Compound  Symmetry  Case  Theory  Remark  Result  measured
Nb4Mn4Fe9Os3Ge4  R3  -  r²SCAN  -  magnetic polarization (J = μ_0M) from r2SCAN 1.15 T  -
triclinic Cs$_{7}$(CN)Br$_{6}$  P1, no. 1  -  r²SCAN  -  shear modulus G 7 GPa; E-modulus 18 GPa  -
hexagonal K$_{3}$PtI  P-6m2, no. 187  -  r²SCAN+rVV10  -  heat of formation -0.58 eV atom⁻¹  -
monoclinic Na$_{2}$CaLaV$_{4}$O$_{10}$F$_{2}$  Pm, no. 6  -  r²SCAN  -  density 4.69 g/cc; formation energy with respect to competing phases 62 meV per atom; cohesive energy 5.79 eV atom⁻¹; Fermi-level density of states 0.08 per eV per atom  -
Ni11Sb  P-3m1  -  r²SCAN  -  density 9.44 g/cc; formation energy with respect to competing phases 55 meV per atom; cohesive energy 4.47 eV atom⁻¹; Fermi-level density of states 1.21 per eV per atom  -
tetragonal PbZr$_{2}$O$_{2}$  I4/mmm, no. 139  -  GGA-PBEsol  -  shear modulus G 42 GPa; E-modulus 115 GPa  -
orthorhombic Ba$_{4}$CaScRuMoO$_{12}$  Pmmn, no. 59  -  r²SCAN+U+rVV10  -  highest magnetic moment on any atom 1.50 μ_B; saturation magnetization 0.00 T; lowest energy among non-FM spin configurations, referenced to FM -28 meV per magnetic atom  -
triclinic MnZr$_{3}$N$_{5}$  P1, no. 1  -  r²SCAN  -  heat of formation -1.45 eV atom⁻¹  -
trigonal Sn$_{2}$Sb$_{2}$Te$_{5}$  P-3m1, no. 164  start: HSE06  G0W0@HSE06 with spin-orbit coupling  -  G0W0 class margin 0.21 eV; E$_{inv}$ (G0W0, negative for inverted bands) 0.21 eV  -
In4B  C2/m  -  r²SCAN  -  heat of formation 0.07 eV atom⁻¹  -
orthorhombic HfNiSi  Pnma, no. 62  -  r²SCAN  -  density 10.18 g/cc; formation energy with respect to competing phases -44 meV per atom; cohesive energy 6.14 eV atom⁻¹; Fermi-level density of states 0.12 per eV per atom  -
orthorhombic RhGa$_{3}$  Cmcm, no. 63  -  r²SCAN  -  bulk modulus K 114 GPa  -
(100) tetragonal Ba$_{2}$Sr$_{2}$MnFeTaWO$_{12}$ surface  P-4, no. 81  -  r²SCAN  -  surface energy per unit area 1.11 J/m^2  -
orthorhombic cobalt monocarbide  Cmcm, no. 63  -  r²SCAN+rVV10  -  total magnetic moment per atom 0.00 μB per atom  -
(113) tetragonal Fe$_{2}$Ir$_{4}$ZnAl surface  P4/mmm, no. 123  -  r²SCAN  -  surface energy per unit area 2.64 J/m^2  -
hexagonal Ru$_{3}$B$_{4}$  P6$_{3}$/mmc, no. 194  -  r²SCAN  -  bulk modulus K 304 GPa  -
monoclinic Mo$_{2}$O$_{2}$BrCl$_{5}$  P2$_{1}$, no. 4  -  r²SCAN+U+rVV10  -  density 3.47 g/cc; formation energy with respect to competing phases 23 meV per atom  -
orthorhombic ZrNiCu$_{2}$  Pnma, no. 62  -  r²SCAN  -  density 8.25 g/cc; formation energy with respect to competing phases 60 meV per atom; cohesive energy 4.75 eV atom⁻¹; Fermi-level density of states 0.53 per eV per atom  -
(001) orthorhombic Li$_{6}$Fe$_{5}$CoAs$_{6}$ surface  C222, no. 21  -  r²SCAN  -  surface energy per unit area 0.37 J/m^2  -
rhombohedral thallium antimony sulfide  R-3m, no. 166  -  r²SCAN+rVV10  -  total magnetic moment per atom 0.00 μB per atom  -
monoclinic Cd$_{2}$Mn$_{3}$O$_{8}$  C2/m, no. 12  -  r²SCAN+U  the magnetic order is undecided  total magnetic moment per atom 0.69 μB per atom  -
monoclinic Mn$_{2}$CrS$_{3}$  C2/c, no. 15  -  r²SCAN  -  density 4.27 g/cc; formation energy with respect to competing phases 67 meV per atom; cohesive energy 4.12 eV atom⁻¹  -
monoclinic tricobalt tetraselenide  P2/m, no. 10  -  r²SCAN  -  heat of formation -0.29 eV atom⁻¹  Co0.75Se (alloy, γ): formation enthalpy = -71.4 kJ/mol (873 K result recalculated to 298 K with estimated heat capacity, isopiestic vapour pressure)
monoclinic Ag$_{2}$TaXeF$_{11}$  Cm, no. 8  -  r²SCAN+rVV10  -  highest magnetic moment on any atom 0.31 μ_B; saturation magnetization 0.00 T; lowest energy among non-FM spin configurations, referenced to FM -13 meV per magnetic atom  -